DFT results

Crystal & Symmetry & Method & Result \\
\hline
LaCoNi$_{2}$ & R$\bar{3}$m, no. 166 & r²SCAN & E$_{form}$ -0.12 eV/atom \\
Pd/Ru/Ir(111) surface strained by +1.5% & - & VASP (RPBE) & d-band center -2.06 eV; minimum energy change for swapping with a second-layer atom 0.74 eV; OH scaling-relation residual -0.13 eV; overpotential for ORR 0.849 V \\